DFT results

| compound | case | theory | remark | result |
|---|---|---|---|---|
| hydroxylated α-cristobalite SiO2(101) (single silanols, 4.9 OH/nm²) | reaction Ga-O-H* + SiMe3(NMe2) → Ga-O-SiMe3* + HNMe2 (next cycle's ligand exchange; following O-H* + GaMe3 → O-GaMe2* + CH4 and then O-GaMe2* + H2O → O-GaMe(OH)* + CH4 and then O-GaMe(OH)* + H2O → O-Ga(OH)2* + CH4; the grafted Ga is bonded to one O and one OH of the surface), 1.63 nm² supercell | HSE06-D3(BJ)//r²SCAN+rVV10 | r2SCAN+rVV10 missed its lab check on barriers; a higher saddle may lie on the way; the barrier may be largely the molecule's release from another site; the starting surface has a lower form | E_a (from the adsorbed state) 1.38 eV; barrier height measured from the separated reactants -0.05 eV; E_a,rev (from adsorbed products) 1.10 eV |
| otherwise unpassivated Ge(001)-(2×1) | reaction SiH2Cl* → SiHCl* + H* (decomposition of an adsorbed fragment; the group's H moves to a surface Ge atom that is bonded to its site, and its Si atom bonds to a surface Ge atom that is bonded to its site) at neighbouring atoms of two dimers in one row (Ge-SiH2Cl and Ge-Cl), 2.56 nm² surface cell | RPBE//r²SCAN+rVV10 | r2SCAN+rVV10 missed its lab check on barriers; a state with two lone dangling bonds may have a lower, spin-polarized form; the reference surface relaxed to a lower form | activation energy barrier (E_a) 0.78 eV |
| β-Si3N4(0001) with 6.0 NH2 and 6.0 NH per nm² | etch step (*N)2(*NH)Si(NH2) + HF(g) + H2O(g) → (*N)2(*NH)SiF + H2O(g) + NH3(g) (HF replacing NH2, with H2O as the proton's relay), 1.50 nm² cell | r²SCAN+rVV10 | this method missed its lab check on barriers; a lower path may exist | intrinsic activation energy (relative to the adsorbed reactant) 1.19 eV; E_TS − E_separated reactants -0.32 eV; E_a,rev (from the adsorbed products) 1.63 eV |
| Cl-terminated Si(111) (one Cl per surface Si atom) | etch step (*Si)3SiCl + H2O(g) → (*Si)2SiCl(OH) + *SiH (H2O breaking the Si-Si back bond), 1.15 nm² surface cell | r²SCAN+rVV10 | this method missed its lab check on barriers | energy barrier from the adsorbed reactants to the transition state 2.22 eV; energy of the transition state with respect to the infinitely separated reactants 2.08 eV; backward barrier 1.68 eV; overall activation barrier ΔE‡ (largest uphill difference between any state and a subsequent one) 2.22 eV |
| hydroxylated (0001) surface of α-Al2O3 with a bridging OH density of 15.3 nm⁻² | reaction O-HfCl3* + H2O → O-HfCl2(OH)* + HCl (co-reactant's ligand exchange; following O-H* + HfCl4 → O-HfCl3* + HCl; the grafted Hf is bonded to one O and two OH of the surface), 1.37 nm² surface cell | ωB97M-V//r²SCAN+rVV10 | r2SCAN+rVV10 missed its lab check on barriers | activation barrier, largest rise from a minimum to a saddle 0.72 eV; reverse activation barrier, largest minimum-to-saddle rise 0.08 eV |
| (100) surface of Si0.5Ge0.5 in the 2×1 reconstruction with one Cl at each end of every dimer | etch step (*Si)SiCl3 + *Ge-Cl → *Si-*Ge + SiCl4(g), where the two that stay were already bonded before the step (SiCl4 leaving, with a neighbour's Cl; once the site has reacted with 2 Cl2), starting coordination of the Si site: 3 Cl at 2.05, 2.05, 2.06 Å + 1 Si at 2.46 Å, scissile bond 2.46 Å, A_cell = 1.22 nm² | r²SCAN+rVV10 | this method missed its lab check on barriers; includes the strain of a crowded layer; one random arrangement of the alloy | activation energy barrier 0.66 eV |